At the r2SCAN+rVV10, against HSE06's band edges level, interstitial O in Bi2S3 (Pnma) shows a donor ionisation energy (EC − ED) of 1.07 eV, an acceptor CTL w.r.t. VBM of 1.06 eV and a deepest defect level measured from the nearest band edge of 0.92 eV.